Computed values

[N12] RhAsSe (Pca2_1, no. 29): calculated band gap = 0.78 eV
[PBEsol] CaMg2Sb2 (P-3m1), +1% biaxial strain in the (0001) plane: calculated band gap = 0.57 eV